HISS gives the (0001) surface of MnFe2Ni2 (space group R-3m) (4.0 Å film) (remark: doubtful: it includes the strain energy of another functional's geometry) a surface energy of 1.43 J/m².
DFT-HSE06 predicts that $\mathrm{B_{Se}}$ in rock-salt ScSe (space group Fm-3m) (1 out of 16) (remark: doubtful) has a substitution energy E$_{sub}$ of 0.92 eV.
SevenNet-0 (machine-learned potential) predicts that $\mathrm{V_{Te}}$ (q = 0) in trigonal ordered MoS$_{0.5}$SeTe$_{0.5}$ (space group P3m1) (relative to the pure elements, supercell of 24 atoms) (remark: doubtful: it includes the strain energy of another functional's geometry) has a formation enthalpy of 1.40 eV.
rVV10 predicts that a two-dimensional (2D) nanosheet of monoclinic AlPS$_4$ (space group C2/m) (2-layer slab) has an E$_{vac}$ − E$_{CBM}$ of 4.43 eV.